DFT results

Compound	Case	Functional	Remark	Base-10 logarithm of the per-site rate (s⁻¹, per free site) of barrier crossing from the gas at 1 Torr and 100 °C	Base-10 logarithm of the per-site rate (s⁻¹, per free site) of barrier crossing from the gas at 1 Torr and 200 °C	Base-10 logarithm of the per-site rate (s⁻¹, per free site) of barrier crossing from the gas at 1 Torr and 300 °C	Base-10 logarithm of the per-site rate (s⁻¹, per free site) of barrier crossing from the gas at 1 Torr and 400 °C	log10[k(100 °C)/s⁻¹], starting from the adsorbed state	log10[k(200 °C)/s⁻¹], starting from the adsorbed state
α-cristobalite SiO2(101) surface with a single-silanol density of 4.9 nm⁻²	reaction O-SiMe2(OMe)* + O3 → O-SiMe(OMe)(OOOMe)* (oxidant's insertion; following O-H* + SiMe2(OMe)2 → O-SiMe2(OMe)* + MeOH; the grafted Si is bonded to one O of the surface), lateral cell area of 1.63 nm²	transition-state theory on ωB97M-V//r2SCAN+rVV10	not checked against measurements; a lower path may exist; one determinant describes ozone poorly	-13.8	-10.5	-8.3	-6.7	-6.6	-2.7